First-principles data

calcium nitride chloride (Ca<sub>2</sub>NCl) (#166), [1-100]–[11-20] shear strain: +4.5% | DFT-PBEsol | static dielectric constant: 13.7
C<sub>2</sub>H<sub>6</sub>N<sub>10</sub>S<sub>2</sub> (#2), at 6 GPa | HSE06+D3(BJ) | volume: 8.8 Å³/atom
Y<sub>2</sub>Pd<sub>5</sub>PtSi (yttrium palladium platinum silicide) (#8) | OFR2 | density of states within about 0.2 eV of the Fermi level: 0.324 states/eV per atom
KYFeCl<sub>6</sub> (potassium yttrium iron chloride) (#149) | PET-OMat-S (machine-learned potential) (remark: without LO-TO splitting) | highest zone-center phonon frequency: 257 cm-1
Pd-Pt-Ni compound Pd<sub>2</sub>PtNi<sub>9</sub> (#123) | EAM (force field) | shear modulus (Hill average): 66.13 GPa | Young's modulus (Hill average): 176.6 GPa | elastic constant C11: 229.5 GPa | elastic constant C12: 154.9 GPa | elastic constant C13: 153.2 GPa | elastic constant C33: 225.8 GPa
In<sub>5</sub>P<sub>3</sub>Sb<sub>2</sub> (#44), (001) in-plane biaxial strain of +3% | PET-MAD-S 1.6 (machine-learned potential) | energy relative to the unstrained cell: 10.89 meV/atom | mean in-plane stress, positive in tension: 1.956 GPa
silver hydrogen difluoride (AgHF<sub>2</sub>) (#194), (0001) in-plane biaxial strain of +0.8% | WC (remark: doubtful) | hole mass (harmonic mean over directions): 5.005 m_e
MgCrMn<sub>2</sub>B<sub>4</sub> (magnesium chromium manganese boride) (#47) | DFT-r2SCAN | bulk modulus: 198 GPa
PdPbF<sub>6</sub> (palladium lead fluoride) (#166) | r2SCANh | calculated band gap: 2.77 eV
Pt2PdFe9 (P4/mmm), -1.5% uniaxial strain along [001] | PBEsol+SOC | net magnetic moment: 2.06 μB/atom
ErOCl (P4/nmm) | DFT-PBEsol | density: 7.544 g/cm³ | mean distance to the nearest neighbour: 2.483 Å | lattice constant a: 3.825 Å | lattice constant c: 6.582 Å | mean distance from the Er site to its 4 nearest neighbours: 2.222 Å; vs observed: a = 3.88, c = 6.58 Å (α, PbFCl type)
ErPSe<sub>4</sub> (#141) | DFT-PBEsol | density of states within about 0.4 eV of the Fermi level: 1.026 states/eV per atom | spin polarisation near the Fermi level: -73.67 % | largest spin moment on one atom: 2.652 μB